With r2SCAN+U, we obtain for Rb2Cu3FeF12 (P1) a theoretical band gap of 0.9 eV.
With r2SCAN+rVV10, we obtain for C16H12Cl2HgN4O2 (P-1) a conduction-band effective mass of 3.10 m0.
Calculations on BiAl2Te4 (I4/m) with r2SCAN+rVV10 yield an energy above the ground-state hull of 85 meV/atom, an E_coh of 3.25 eV per atom, a crystallographic density D_x of 5.55 g/cc and a SOC-corrected formation energy of -0.363 eV per atom.
Calculations on SrCu6Si2 (P4/mmm) with r²SCAN yield a partial DOS of Sr 4d states at E_F per eV and Sr atom of 0.31, a partial DOS of Cu 3d states at E_F per eV and Cu atom of 0.10 and a partial DOS of Si 3p states at E_F per eV and Si atom of 0.37.